compound  space group  case  functional  remark  result
LaZn3Si2  P6/mmm  started as P63/mcm  rev-vdW-DF2  -  density of states N(E) averaged over approximately E_F ± 0.4 eV 0.468 states/eV per atom
IrPt  R-3m, no. 166  using the IrCo cell parameters  DFT (LDA)  -  density of states N(E) averaged over approximately E_F ± 0.4 eV 0.923 states/eV per atom
Pt6Si5  P21/m  -3% uniaxial strain along [010]  DFT (r2SCAN)  -  density of states N(E) averaged over approximately E_F ± 0.4 eV 0.143 states/eV per atom; elastic strain energy 6.717 meV/atom; σ_uniaxial (tensile > 0) -4.681 GPa
Ba3HfNb2O9  P4/mmm  -  PW91  -  density of states N(E) averaged over approximately E_F ± 0.4 eV 0.175 states/eV per atom
ZrTi2NbSi8  Amm2, no. 38  -  DFT (PBEsol)  -  density of states N(E) averaged over approximately E_F ± 0.4 eV 0.341 states/eV per atom
RhPtCo3Al10  Pm, no. 6  +2.25% (001) biaxial strain, out-of-plane dimension fixed  DFT (PBEsol)  -  density of states N(E) averaged over approximately E_F ± 0.4 eV 0.443 states/eV per atom; elastic strain energy 13.81 meV/atom; mean biaxial stress (tension positive) 5.976 GPa
W3Mo2Si10  C2/m, no. 12  ε_[001] = +1%, uniaxial  DFT (PBEsol)  -  density of states N(E) averaged over approximately E_F ± 0.4 eV 0.125 states/eV per atom; elastic strain energy 1.645 meV/atom; σ_uniaxial (tensile > 0) 4.128 GPa
GeBiGa3Te7  P3m1  +1.5% biaxial strain in the (0001) plane, other dimensions held  DFT (PBEsol)  doubtful: the average over energy may be far from the value at the Fermi level itself, and can even change the other way  density of states N(E) averaged over approximately E_F ± 0.4 eV 0.341 states/eV per atom
TaNb2N3  Pmn21  +1.6% biaxial strain in the (001) plane  DFT (LDA)  -  density of states N(E) averaged over approximately E_F ± 0.4 eV 0.105 states/eV per atom
CuGaCr4S8  F-43m, no. 216  ε_[111] = +2%, uniaxial  DFT (PBE)  doubtful  density of states N(E) averaged over approximately E_F ± 0.4 eV 0.109 states/eV per atom; spin polarization near the Fermi level 42.04 %; σ_uniaxial (tensile > 0) 2.428 GPa
Ti2NiSi3  C222, no. 21  -  DFT (PBEsol)  -  density of states N(E) averaged over approximately E_F ± 0.4 eV 0.773 states/eV per atom
rhombohedral Bi  R-3m  -  DFT (r2SCAN)  doubtful  density of states N(E) averaged over approximately E_F ± 0.4 eV 0.138 states/eV per atom
Mn2CoNi  Pmmm, no. 47  -  PW91  -  density of states N(E) averaged over approximately E_F ± 0.4 eV 1.283 states/eV per atom; maximum site-projected spin moment 2.418 Bohr magnetons
W3ReS4Se4  P3m1, no. 156  -1% biaxial strain parallel to (0001)  PBE+D3(BJ)  -  density of states N(E) averaged over approximately E_F ± 0.4 eV 0.216 states/eV per atom; elastic strain energy 2.657 meV/atom; mean biaxial stress (tension positive) -2.290 GPa
HfNb3Se8  P-4m2  at 1 GPa  DFT (r2SCAN)  doubtful  density of states N(E) averaged over approximately E_F ± 0.4 eV 0.829 states/eV per atom
Sn7SiC8  P3m1, no. 156  using the Ge7SiC8 cell parameters  rev-vdW-DF2  -  density of states N(E) averaged over approximately E_F ± 0.4 eV 0.177 states/eV per atom
TaNbC2  P-6, no. 174  -  RPBE  -  density of states N(E) averaged over approximately E_F ± 0.4 eV 0.536 states/eV per atom
Ta2VO6  Cmmm, no. 65  -  DFT (PBE)  -  density of states N(E) averaged over approximately E_F ± 0.4 eV 0.393 states/eV per atom; spin polarization near the Fermi level 48.22 %; maximum site-projected spin moment 2.010 Bohr magnetons; configurational energy (P42/mnm ordering taken as zero) 29.02 meV/atom
Fe4C  Pm-3m  spins ferromagnetic  rSCAN  -  density of states N(E) averaged over approximately E_F ± 0.4 eV 0.786 states/eV per atom; spin polarization near the Fermi level -37.02 %; maximum site-projected spin moment 3.114 Bohr magnetons
HfNbTi2O8  Pmmm, no. 47  pressure: 8 GPa  TPSS  -  density of states N(E) averaged over approximately E_F ± 0.4 eV 0.372 states/eV per atom
Nb4CN3  Pmn21, no. 31  -  DFT (PBEsol)  -  density of states N(E) averaged over approximately E_F ± 0.4 eV 0.320 states/eV per atom
Pb2CaTa3O9  P4/mmm, no. 123  -  LAK  -  density of states N(E) averaged over approximately E_F ± 0.4 eV 0.362 states/eV per atom
TaW3Mo2N6  P3m1, no. 156  -  DFT (r2SCAN)  -  density of states N(E) averaged over approximately E_F ± 0.4 eV 0.490 states/eV per atom
TaNb5N6  P-62m  -1.6% biaxial strain in the (0001) plane  revPBE  -  density of states N(E) averaged over approximately E_F ± 0.4 eV 0.188 states/eV per atom; elastic strain energy 12.54 meV/atom; mean biaxial stress (tension positive) -12.10 GPa